Calculated properties

- Al-site Mo at the [1-10] symmetric tilt Σ3 (111) grain boundary in CsCl-type RhAl, substitutional at the most compressed Al site, one solute per 0.61 nm²: DFT-r2SCAN (remark: not checked against measurements) segregation energy from a substitutional site in bulk RhAl (negative if bound) -0.27 eV
- Mo on the Rh site at the coincidence interface between RhAl(110) and O-terminated α-quartz SiO2(0001), substitution at the most compressed Rh site, coverage one solute per 1.25 nm², 10 and 6 surface cells matched, relative rotation 0°, SiO2 strained 0.9% and -1.1%: DFT-r2SCAN (remark: not checked against measurements; an idealized interface, with no sites tried inside the SiO2; the partner has distorted) segregation energy from a substitutional site in bulk RhAl (negative if bound) 0.41 eV